Simulation summary

With HSE, we obtain for monoclinic AuAlS$_{2}$ (P2/c) (+2.25% uniaxial strain along [001]) a maximum distance from S to its first-shell neighbors of 2.477 Å and an average strain perpendicular to the loading direction of -0.405 %. Calculations on rhombohedral H$_{4}$PbNCl$_{3}$ (R3) with r²SCAN yield a calculated E$_{g}$ of 3.11 eV.